Simulation summary

InNiLa3SbS6 [No. 1], far pair | B1WC | calculated gap between the highest occupied and lowest unoccupied levels: 1.015 eV
ZrSiC2 [No. 156], neutral C vacancy defect (v_C) (4-fold site), 36-atom cell | r²SCAN+D3(BJ) | calculated gap between the highest occupied and lowest unoccupied levels: 0.044 eV
Al2Ga6NP7 [No. 8], neutral Al vacancy defect (v_Al) (site 2 of 2), 48-atom cell | HSE06 (remark: doubtful: the moment doesn't fit the electron count, so bands are partly filled on this k-mesh) | calculated gap between the highest occupied and lowest unoccupied levels: 0.000 eV | total spin moment ms of the cell: 2 μ_B | maximum spin magnetic moment on a single atom: 0.326 μ_B
Al7InP4As4 [No. 6], neutral As-on-Al antisite (As_Al) (site 7 of 7), 32-atom cell | WC | calculated gap between the highest occupied and lowest unoccupied levels: 0.192 eV